Computed values

Compound; Space group; Case; Theory; Remark; Result
rhombohedral yttrium monoaluminate; R32, No. 155; -3% axial strain along [0001] at fixed cross-section; LDA; doubtful; directionally averaged hole effective mass (harmonic mean) 1.700 mₑ
tetragonal HfZrSi2O8; I-4, No. 82; uniaxially strained by +2% along [001]; PBE; -; directionally averaged hole effective mass (harmonic mean) 1.540 mₑ
monoclinic HfZr2TiO8; P2, No. 3; shear strain of +2.25% between the [010] and [001] directions; GLLB-SC; doubtful; directionally averaged hole effective mass (harmonic mean) 3.831 mₑ
orthorhombic rubidium hydroxide; Cmcm, No. 63; shear strain of +3% between the [010] and [001] directions; PBE; doubtful; directionally averaged hole effective mass (harmonic mean) 2.081 mₑ
hexagonal AgLiSO4; P63, No. 173; -; r2SCAN; -; directionally averaged hole effective mass (harmonic mean) 5.391 mₑ
Ge3Si3N8; Pm; -; PBEsol; -; directionally averaged hole effective mass (harmonic mean) 1.156 mₑ
Na5Cl3I2; C2/m; +0.5% biaxial strain in the (001) plane; PBE; doubtful; directionally averaged hole effective mass (harmonic mean) 1.150 mₑ
tetragonal B4NPAs2; P-42m, No. 111; -; PBEsol; doubtful: the gap is so narrow that the bands may be inverted; directionally averaged hole effective mass (harmonic mean) 0.242 mₑ
Y4AsO4Cl; P2/m; -1% uniaxial strain along [010]; r2SCAN; doubtful; directionally averaged hole effective mass (harmonic mean) 0.682 mₑ
trigonal ScGe2SbS5; P3m1, No. 156; -; LDA; -; directionally averaged hole effective mass (harmonic mean) 0.540 mₑ
monoclinic YSc2In3N6; C2/m, No. 12; +1% biaxial strain parallel to (010); PBEsol; doubtful; directionally averaged hole effective mass (harmonic mean) 0.550 mₑ
monoclinic CdZnW2O8; P2, No. 3; +3% axial strain along [010] at fixed cross-section; LDA; -; "directionally averaged hole effective mass (harmonic mean) 1.013 mₑ; E_strain 5.302 meV atom⁻¹; uniaxial stress σ (positive in tension) 5.091 GPa"
monoclinic Na6LiAgS4; C2/m, No. 12; -; PBE; doubtful; directionally averaged hole effective mass (harmonic mean) 1.753 mₑ
CdHfSi2O7; C2; -; r2SCAN; -; directionally averaged hole effective mass (harmonic mean) 2.401 mₑ
orthorhombic caustic soda; -; -; r2SCAN; -; directionally averaged hole effective mass (harmonic mean) 1.474 mₑ
orthorhombic CsFeS2; Immm, No. 71; uniaxially strained by +1% along [010]; r²SCAN+rVV10; -; "directionally averaged hole effective mass (harmonic mean) 1.400 mₑ; highest spin moment of any atom 3.269 μ_B"